Simulation summary

* scandium- and hydrogen-doped tetragonal ZrO2 (space group P42/nmc) with Sc on 6.25% of the cation sites and H on 3.12% of the anion sites, stress-free, one quasi-random Zr30Sc2O62H2 cell: r²SCAN+rVV10 average Bader charge of Sc 2.11 e, average Bader charge of Zr 2.69 e, average Bader charge of O -1.35 e, average Bader charge of H -0.63 e